With hybrid DFT (HSE06), we obtain for Nb$_6$Sr$_{14}$O$_{29}$ (space group P1) a calculated minimum direct band gap of 5.14 eV, a calculated E$_g$^SOC of 5.07 eV, a volumetric mass density of 4.88 g/cm3 and an energy above the convex hull of competing phases of 41 meV per atom.

With hybrid DFT (HSE06), we obtain for InAlSb2 (space group P-4m2) a calculated minimum direct band gap of 1.27 eV.

With hybrid DFT (HSE06), we obtain for YAgTe2 (space group P3m1) a calculated minimum direct band gap of 2.41 eV and a calculated E$_g$^SOC of 1.43 eV.

With DFT (r2SCAN), we obtain for AlMgLiSe$_3$ (space group Cc) a calculated minimum direct band gap of 3.52 eV.